Simulation summary

CuIr2Zr (P4/mmm), neutral C interstitial (C_i), periodic cell with 32 atoms by mBEEF → D(E) averaged from about 0.4 eV below to about 0.4 eV above EF 0.459 states/eV per atom
beta-MoB2 (R-3m) by AM05 → D(E) averaged from about 0.4 eV below to about 0.4 eV above EF 0.297 states/eV per atom
SnIn2Rh2 (P4/mbm) by HSE → D(E) averaged from about 0.4 eV below to about 0.4 eV above EF 0.325 states/eV per atom
Ag2Cu (P3m1), Cd substituting for Ag (site 3 of 6), 1 in 24 by MS-B86bl → D(E) averaged from about 0.4 eV below to about 0.4 eV above EF 0.272 states/eV per atom
Hf2Ti2VN5 (R-3m), neutral Ti vacancy, 40-atom cell by r²SCAN → D(E) averaged from about 0.4 eV below to about 0.4 eV above EF 0.384 states/eV per atom
Al3Cu3NbTa (P4mm), Au-on-Cu substitution (AuCu) (next to 2 Al, 6 Cu, 2 Nb and 2 Ta), 1 in every 12 substituted by HSE → D(E) averaged from about 0.4 eV below to about 0.4 eV above EF 0.402 states/eV per atom
La2AsTe (R3m), I-on-Te substitution (ITe), 1 in every 13 substituted by GGA-PBEsol → D(E) averaged from about 0.4 eV below to about 0.4 eV above EF 0.512 states/eV per atom
TaTi2ZrN4 (P2/m) by GGA-PBEsol → D(E) averaged from about 0.4 eV below to about 0.4 eV above EF 0.405 states/eV per atom
A15 Nb3Te, Se-on-Te substitution (SeTe), 6.25% Se-doped by MS-B86bl → D(E) averaged from about 0.4 eV below to about 0.4 eV above EF 0.530 states/eV per atom
BiZr2O2 (I4/mmm), neutral Bi vacancy (VBi), periodic cell with 25 atoms by WC → D(E) averaged from about 0.4 eV below to about 0.4 eV above EF 0.465 states/eV per atom
Hf4FePt (P4/mcc) by r²SCAN → D(E) averaged from about 0.4 eV below to about 0.4 eV above EF 0.937 states/eV per atom
BaRuP (P4/nmm) by GGA-PBEsol → D(E) averaged from about 0.4 eV below to about 0.4 eV above EF 0.636 states/eV per atom, arithmetic mean of the Voigt and Reuss shear moduli 21.56 GPa, Hill-averaged Young's modulus 54.19 GPa, C11 130.9 GPa, C12 36.42 GPa, C13 12.52 GPa
La4Ge3 (I-43d), Bi-on-Ge substitution (BiGe), 1 in every 12 substituted by HSE (remark: doubtful) → D(E) averaged from about 0.4 eV below to about 0.4 eV above EF 0.465 states/eV per atom
LaY2Pd9 (P4/mmm), Lu substituting for Y, 1 in 4 by GGA-PBEsol → D(E) averaged from about 0.4 eV below to about 0.4 eV above EF 0.555 states/eV per atom
BiTiSe2 (P-6m2) by LDA → D(E) averaged from about 0.4 eV below to about 0.4 eV above EF 0.651 states/eV per atom, spin polarisation of the electronic states near the Fermi level 2.17 %, max. atomic spin moment ms 0.208 μB
TiZr2C (P-6m2) by LDA (remark: doubtful: the average over energy may be far from the value at the Fermi level itself, and can even change the other way) → D(E) averaged from about 0.4 eV below to about 0.4 eV above EF 0.881 states/eV per atom
Al4CuIr3 (P4/mmm) by r2SCAN+D3(BJ)-ATM → D(E) averaged from about 0.4 eV below to about 0.4 eV above EF 0.184 states/eV per atom
V2Mo2S7Se (P3m1), Sc-on-Mo substitution (Sc_Mo) (site 1 of 2), 1 in every 6 substituted by r2SCAN+D3(BJ) → D(E) averaged from about 0.4 eV below to about 0.4 eV above EF 0.250 states/eV per atom, spin polarisation of the electronic states near the Fermi level -7.49 %, cell spin magnetic moment 5.923 μB, max. atomic spin moment ms 1.105 μB
Al8Ta4Ti16C11Cl (R3m) by GGA-PBEsol → D(E) averaged from about 0.4 eV below to about 0.4 eV above EF 0.375 states/eV per atom
PtTa (P4/nmm), neutral antisite Ta on the Pt sublattice (TaPt), periodic cell with 32 atoms by TM → D(E) averaged from about 0.4 eV below to about 0.4 eV above EF 0.608 states/eV per atom
Ga12ZrSc3 (P4/mmm), Nb-on-Sc substitution (NbSc) (site 2 of 2), 1 in every 6 substituted by r2SCAN+SOC → D(E) averaged from about 0.4 eV below to about 0.4 eV above EF 0.363 states/eV per atom
Ru2Mg2P (C2/m), neutral H interstitial (H_i), periodic cell with 30 atoms by r²SCAN → D(E) averaged from about 0.4 eV below to about 0.4 eV above EF 0.333 states/eV per atom
TiV5W2 (I4/mmm), Sc substituting for Ti, 1 in 4 by rev-vdW-DF2 → D(E) averaged from about 0.4 eV below to about 0.4 eV above EF 1.416 states/eV per atom
Cu2Ti (P6/mmm), Zr-on-Ti substitution (ZrTi), 1 in every 9 substituted by LDA → D(E) averaged from about 0.4 eV below to about 0.4 eV above EF 0.713 states/eV per atom
Au3RuLa4 (Pmm2) by HSE → D(E) averaged from about 0.4 eV below to about 0.4 eV above EF 0.591 states/eV per atom
Al5CuHf (P4/mmm), Zn-on-Cu substitution (ZnCu), 1 in every 4 substituted by r2SCAN+rVV10 → D(E) averaged from about 0.4 eV below to about 0.4 eV above EF 0.409 states/eV per atom
AlCu3 (P3m1), Ga-on-Al substitution (GaAl) (site 1 of 2), 12.5% Ga-doped by GGA-PBEsol (remark: doubtful: the k-mesh, or the interpolation on it, may be too coarse) → D(E) averaged from about 0.4 eV below to about 0.4 eV above EF 0.295 states/eV per atom
CaIn3 (P63/mmc), neutral Ca vacancy, 24-atom cell by HSE → D(E) averaged from about 0.4 eV below to about 0.4 eV above EF 0.476 states/eV per atom
Zr5Te4 (I4/m), Fe substituting for Zr (12-fold site), 1 in 15 by r2SCAN+rVV10 → D(E) averaged from about 0.4 eV below to about 0.4 eV above EF 0.550 states/eV per atom, spin polarisation of the electronic states near the Fermi level -2.03 %, cell spin magnetic moment 2.059 μB, max. atomic spin moment ms 2.800 μB
Pd2Y3 (R-3), neutral Pd interstitial (Pd_i), periodic cell with 30 atoms by r²SCAN → D(E) averaged from about 0.4 eV below to about 0.4 eV above EF 0.859 states/eV per atom
Sr2Pd4CuGe3 (C222) by HSE → D(E) averaged from about 0.4 eV below to about 0.4 eV above EF 0.421 states/eV per atom
SrCaMg4Ag8 (P4/mmm) by r²SCAN → D(E) averaged from about 0.4 eV below to about 0.4 eV above EF 0.349 states/eV per atom, energy of mixing ΔE_mix (reference states: CaMg2Ag4 and SrMg2Ag4, both in space group I4/mmm) 1.632 meV/atom